Ti(CH$_{3}$CH(CH$_{3}$)O)(NH$_{2}$)(ad) → Ti(NH$_{2}$)(ad) + CH$_{3}$CH(CH$_{3}$)O(ad) on TiN(100) (N/Ti termination) / r²SCAN+rVV10//rev-vdW-DF2 (remark: this method puts whole depositions too far uphill) / energy of reaction with all species adsorbed separately 1.72 eV
surface step Al(C₂H₅)₃* + RhCl₃* → Al(C₂H₅)₃Cl* + RhCl₂* on the Al/Rh-terminated (110) face of RhAl / RPBE//rev-vdW-DF2 (remark: this method puts whole depositions too far uphill) / energy of reaction with all species adsorbed separately -0.74 eV